First-principles data

With HSE06 on r2SCAN+rVV10 geometries, we obtain for Ce:HfO2 in the non-polar Pbcn phase, 3.12% Ce on cation sites (stress-free, one quasi-random Hf31CeO64 cell) (remark: not checked against measurements) a computed band gap E_g (counting any defect levels) of 4.3 eV.
Calculations on the reaction CCHCHC* → 2 CHC* on Al/Ir-terminated IrAl(110) with rev-vdW-DF2 yield a transition-state C–C bond length for the bond being broken of 2.20 Å, a rigid-slab imaginary frequency at the first-order saddle point, given as a positive number of 363 cm⁻¹, a transition-state net Bader charge of the adsorbate of -1.53 e and a ZPVE correction to the forward barrier height of -0.12 eV.
Calculations on cyclo[C(CH2CH3)(SiH)CHCHCHCH]* on Ru/Si-terminated CsCl-type RuSi(110) with r2SCAN+rVV10//rev-vdW-DF2 (remark: the same calculation in rev-vdW-DF2 missed its lab check) yield a formation energy referenced to gas-phase CH4, SiH4 and H2 of 6.17 eV.
Calculations on AlN in the NaCl (B1) structure containing 8.33% calcium and 4.17% tantalum on the metal sites (stress-free, one quasi-random Al42Ca4Ta2N48 cell) with r2SCAN (remark: not checked against measurements) yield an a of 4.144 Å.
Calculations on one Rh atom on free-standing monolayer 1H-WS2 with a vacancy of one W and three of its S neighbours (cut from the upper face) (where it lands from above) with r2SCAN+rVV10 yield a Bader charge of Rh of 0.01 e, a μ_Rh (Hirshfeld) of 0.10 μ_B, a total spin moment M_tot of 1 μ_B, a shortest Rh-S distance of 2.28 Å and a shortest Rh-W distance of 2.85 Å.
With transition-state theory on RPBE//r2SCAN+rVV10, we obtain for the reaction Si3H8(g) → SiH(SiH3)2* + H* (dissociative adsorption; SiH(SiH3)2 goes to the Ge atom and H to the Si atom) at the two atoms of one dimer (bare Si and bare Ge) on otherwise H-passivated Si(001)-2×1 surface (2.36 nm² cell) (remark: r2SCAN+rVV10 missed its lab check on barriers) a log10(rate/s⁻¹) per free site from the gas at 1 Torr, 400 °C of -2.9, a log10(rate/s⁻¹) per free site from the gas at 1 Torr, 600 °C of -2.0, a log10(rate/s⁻¹) per free site from the gas at 1 Torr, 800 °C of -1.4 and a log10(rate/s⁻¹) per free site from the gas at 1 Torr, 1000 °C of -1.0.
Calculations on a Si atom (bonded to 3 Si at 2.35 to 2.39 Å; 0.0 Å from the defect's centre; 0.3 Å into the Si from the Si/SiO2 interface at the channel's upper face) at a Si dangling bond (backed by three Si) (charge -1; 0.3 Å into the Si from the Si/SiO2 interface at the channel's upper face) in a stack of Si(001)/SiO2/HfO2 structure with aluminum incorporated in the gate dielectric with PBEsol ΔSCF on HSE06 geometries (remark: atoms' shifts narrowly missed their lab check; one small model of the interface; the frozen core made Si's shifts 12% too large in test molecules) yield a BE(Si 2p) − mean BE(Si 2p inside defect-free Si) of -1.29 eV, an initial-state part of ΔE_B(Si 2p) w.r.t. the mean E_B of interior sites in the Si with the defect absent of -1.24 eV and a Si 2p BE shift due to core-hole screening, relative to the mean line inside the Si in the absence of the defect of -0.05 eV.
With DD-PBE0, we obtain for an interstitially incorporated O2 molecule in amorphous indium-gallium oxide (In:Ga molar ratio of 1:2) (at a site beside a void where it rests at charge 0 as a triplet O2 molecule, with O bonded to In at 2.61 Å, and O bonded to no metal, Fermi level at the conduction band minimum, against O2 gas) (remark: a learned potential made the glass; not checked against measurements, and a related check on crystals missed; without dispersion; one site in one model) a formation energy of the defect in the 0 charge state of 0.96 eV, a formation energy of the defect in the -1 charge state of -0.26 eV and a formation energy of the defect in the -2 charge state of -1.30 eV.
With LAK on r2SCAN geometries, we obtain for an O atom (bonded to 2 In and 2 Zn; 3.28 Å from the defect) at an O vacancy (charge +2; the missing O was bonded to 3 In and 1 Zn; nearest metals Zn at 1.7 Å, In at 2.6 Å, In at 2.7 Å, In at 2.8 Å and Zn at 3.2 Å) in a-InZnO (In:Zn = 1:3) (remark: such values missed their lab check; a learned potential made the glass; includes a lasting rearrangement of the glass; the sign means little, as η is near 1) a ¹⁷O quadrupolar coupling constant C_Q of -2.10 MHz.
Calculations on a nitrogen substitutional on oxygen (N(O)) in corundum (Al2O3) (in the growth that favours it most, with chemical potentials relative to the elements of -1.03 eV for N and -4.03 eV for O) with r2SCAN with HSE06 band edges (remark: an unsure finite-size correction; not checked against measurements) yield a formation energy at the VBM for charge state +5 of -3.56 eV and a formation energy at the VBM for charge state +4 of -2.50 eV.
With B2GP-PLYP-D3(BJ)//ωB97X-D3(BJ), we obtain for the gas-phase dissociative electron attachment e⁻ + LaH(OMe)2 → LaH(OMe) + OCH3⁻ (remark: not checked against measurements) a reaction threshold energy from thermochemistry at 0 K of 3.29 eV.
Calculations on IrH(PF3) adsorbed on Ir(111) with r2SCAN+rVV10//rev-vdW-DF2 (remark: the same calculation in rev-vdW-DF2 missed its lab check; some starts fell apart, so it may be short-lived) yield a formation energy referenced to solid Ir and gas-phase HF, PH3 and H2 of -2.59 eV.
With RPBE, we obtain for cubic CoSi2 (space group No. 225) (fluorite-type structure, in tension along [110], other stresses relaxed) (remark: past the peak, where the crystal may have given way; past the first instability in r2SCAN) a tensile Cauchy stress σ at a strain of 15% of 22.2 GPa.
Calculations on the gas-phase reaction Ru(EtCp)(dmpd) → Ru(dmpd) + EtCp (dmpd: 2,4-dimethylpentadienyl) with r2SCAN-D4//PBE0-D3(BJ) (remark: not checked against measurements) yield a molar reaction enthalpy at 298 K of 489.7 kJ mol⁻¹.
With HSE06, we obtain for interstitial hydrogen near the interface between SiO2 and Si(110) (5.2 Å into the amorphous SiO2 from interface 2, bonded to 1 O at charge +1, bonded to 1 Si at charge -1, Fermi level at the VBM of Si, against H2 molecules) (remark: one site in one model; a lower state of another sort isn't counted; not checked against measurements) a formation energy, charge state 0 of 2.42 eV.
Calculations on gaseous MoCp(CO)(NO)⁻ (doublet, anion of: carbonyl(cyclopentadienyl)(nitrosyl)molybdenum) with ωB97X-D3(BJ) yield a Hirshfeld partial charge on molybdenum of 0.27 e, a charge on the Cp moiety from Hirshfeld population analysis of -0.41 e, a Hirshfeld partial charge on the carbonyl (CO) ligand of -0.35 e, a Hirshfeld charge on the nitrosyl ligand of -0.50 e, a Hirshfeld spin on Mo of 0.97 and a total Hirshfeld spin population of the C5H5 fragment of 0.14.
With scalar-relativistic Hartree-Fock, we obtain for an isolated neutral K–Br atom pair (lowest electronic state found, head-on collision, by centre-of-mass energy) (remark: not checked against measurements) a turning-point distance for a collision energy of 1000 eV of 0.537 Å and a turning-point distance for a collision energy of 3000 eV of 0.3652 Å.
With DD-PBE0 on HSE06 geometries, we obtain for a carbon–fluorine defect pair (C(Si)–F(i)) in c-Si (charge 0, spin 1/2, about Cs symmetry, nucleus: Si with 1 F at 1.83 Å, 1 C at 1.95 Å and 2 Si at 2.38 to 2.39 Å, with the most spin) (remark: this charge is never the stable one; probably depends on the cell's size) a net unpaired spin inside the atomic Voronoi polyhedron of 0.169 electrons.
With harmonic transition-state theory on r2SCAN+rVV10//rev-vdW-DF2, we obtain for the elementary step H2O* + * → OH* + H* on Mo(321) (remark: the same calculation in rev-vdW-DF2 missed its lab check on barriers) a log10(k_1/s⁻¹), forward step, T = 200 °C of 10.0, a log10(k_1/s⁻¹), forward step, T = 300 °C of 10.4, a log10(k_1/s⁻¹), forward step, T = 400 °C of 10.7, a log10 of the backward rate constant in site⁻¹ s⁻¹ at 300 °C and unit coverages of -6.4 and a log10 of the reactive uptake coefficient per gas-surface collision at T = 300 °C of 0.0.
With transition-state theory on r2SCAN+rVV10, we obtain for the reaction Me* → CH2* + H* (ligand's decomposition on a metal; following CH4 → Me* + H) on bare Ru(0001) surface (1.01 nm² cell) a log10 of the rate constant in s⁻¹ at 100 °C of 8.5, a log10 of the rate constant in s⁻¹ at 200 °C of 9.4, a log10 of the rate constant in s⁻¹ at 300 °C of 10.0 and a log10 of the rate constant in s⁻¹ at 400 °C of 10.4.
With HSE06, we obtain for Nb on Hf's site in monoclinic HfO2 (space group P21/c) (net spin 1 μB at charge 0 and 2 μB at charge -1) (remark: such energies were too low in their lab check) a vertical photoluminescence energy for electron capture at charge 0 of 0.29 eV and a vertical defect-to-conduction-band transition energy, initial charge -1 of 2.11 eV.
With PBE0-D3(BJ)//ωB97X-D3(BJ), we obtain for the gas-phase dissociation AlMe(tBu) → AlMe + tBu (remark: not checked against measurements) an energy required to break the bond at T = 0 K of 1.35 eV.
With r2SCAN+rVV10, we obtain for the reaction In (adatom) + Sb (top layer) → In (top layer) + Sb (adatom) (incorporation of an adatom) on clean Si(001)-2×1, with its top layer of Sb (2.36 nm² cell) a Hirshfeld charge of the In atom (in the top layer) of 0.15 e.
With r2SCAN, we obtain for a nitrogen–nitrogen defect pair (N(i)–N(i)) in 4H-SiC (4H polytype, charge 0, C1 symmetry, local vibrational mode: the 2nd highest of 5 found about its light atoms, shared by the defect's N and N) a modal KE fraction on the defect N with the larger d_min(N–C) of 0.48, a mode KE fraction on one C (1.43 Å from defect N) of 0.17, a mode KE fraction on one C (1.46 Å from defect N) of 0.16, a proportion of the vibrational mode's kinetic energy carried by the defect N with the smaller separation from its closest C of 0.13, a mode KE fraction on one Si (1.66 Å from defect N) of 0.04 and a polar angle of the atomic motion, measured from c, for the defect N with the larger minimum N–C separation of 59 °.